Simulation summary

We ran r2SCAN on Al3 Cu2 La1 (P6/mmm) and found that its ρ is 5.452 g/cc, its average nearest-neighbour interatomic distance is 2.680 angstrom, its length of lattice vector a is 5.450 angstrom, its length of lattice vector c is 4.107 angstrom and its Cu-site bond length averaged over the 6 nearest neighbours is 2.587 angstrom.